Simulation summary

AlMo4 (I4/m) by r2SCAN+SOC => calculated E_g 0.00 eV